First-principles data

Formula & Space group & Case & Method & Remark & Result \\
\hline
In5Sn2 & C2/m & - & HSE & - & near-Fermi-level density of states (DOS, window half-width ≈ 0.4 eV) 0.440 states/eV per atom \\
Pd$_6$SiSb$_2$ & P31m, no. 157 & Bi substitutional on Sb, 1 out of 12 & GGA-PBEsol & - & near-Fermi-level density of states (DOS, window half-width ≈ 0.4 eV) 0.326 states/eV per atom \\
nickel zinc nitride Ni$_3$ZnN & Pm-3m, no. 221 & B substitutional on N, 1 out of 8 & r²SCAN & - & near-Fermi-level density of states (DOS, window half-width ≈ 0.4 eV) 0.673 states/eV per atom \\
Hf2Ru6B & Fm-3m & C substituting for B, 1 in 4 & HSE & - & near-Fermi-level density of states (DOS, window half-width ≈ 0.4 eV) 0.713 states/eV per atom \\
Ti8SiGeC4S2 & Imm2 & - & vdW-DF3-opt2 & - & near-Fermi-level density of states (DOS, window half-width ≈ 0.4 eV) 0.380 states/eV per atom \\
barium gold germanide BaAu$_3$Ge & P4/nmm, no. 129 & - & DFT-LDA & - & near-Fermi-level density of states (DOS, window half-width ≈ 0.4 eV) 0.361 states/eV per atom \\
MnRuFeAl & R3m & neutral Mn vacancy, 32-atom cell & HSE & doubtful: the cells may be in different spin or electronic states, so their differences needn't come from the stated change & near-Fermi-level density of states (DOS, window half-width ≈ 0.4 eV) 0.310 states/eV per atom; degree of spin polarisation around E$_F$ -13.33 %; M$_{tot}$ per cell 8.315 μB; highest spin magnetic moment among all atomic sites 3.780 μB \\
TiAl3 & I4/mmm & Pt substituting for Al (site 4 of 5), 4.17% Pt & r²SCAN & - & near-Fermi-level density of states (DOS, window half-width ≈ 0.4 eV) 0.432 states/eV per atom \\
Ag$_7$Sn intermetallic & Fm-3m, no. 225 & Pb substitutional on Sn, 1 out of 4 & optB86b-vdW & doubtful & near-Fermi-level density of states (DOS, window half-width ≈ 0.4 eV) 0.303 states/eV per atom \\
tantalum chromium carbide Ta$_2$CrC$_3$ & P-3m1, no. 164 & neutral Cr vacancy defect, supercell size: 48 atoms & HSE & - & near-Fermi-level density of states (DOS, window half-width ≈ 0.4 eV) 0.181 states/eV per atom; degree of spin polarisation around E$_F$ 3.07 %; M$_{tot}$ per cell 16.7 μB; highest spin magnetic moment among all atomic sites 2.540 μB \\
Y2Ni4GeAs3 & P-4m2 & - & HSE03 & - & near-Fermi-level density of states (DOS, window half-width ≈ 0.4 eV) 0.374 states/eV per atom \\
V2Te & P4/nmm & Br substituting for Te, 1 in 8 & HSE06+D3(BJ) & - & near-Fermi-level density of states (DOS, window half-width ≈ 0.4 eV) 0.515 states/eV per atom \\
LaScAu4In2 & R-3m & Ag substituting for Au (14-fold site), 1 in 16 & GGA-PBEsol & - & near-Fermi-level density of states (DOS, window half-width ≈ 0.4 eV) 0.444 states/eV per atom \\
rock-salt InAs & - & neutral Ag interstitial, supercell size: 32 atoms & r²SCAN & doubtful & near-Fermi-level density of states (DOS, window half-width ≈ 0.4 eV) 0.455 states/eV per atom \\
zirconium indium carbide Zr$_2$InC & R-3m, no. 166 & - & MS1 & - & near-Fermi-level density of states (DOS, window half-width ≈ 0.4 eV) 0.327 states/eV per atom \\
ZrTeSe & Cm, no. 8 & - & GGA-PBEsol & - & near-Fermi-level density of states (DOS, window half-width ≈ 0.4 eV) 0.341 states/eV per atom; arithmetic mean of the Voigt and Reuss shear moduli 36.86 GPa; Young's modulus (Voigt–Reuss–Hill average) 94.75 GPa; mixing energy relative to ZrTe$_2$ and ZrSe$_2$ in the C2/m structure 30.16 meV atom⁻¹; ν$_H$ 0.285; polycrystalline P-wave velocity 4.166 km s⁻¹ \\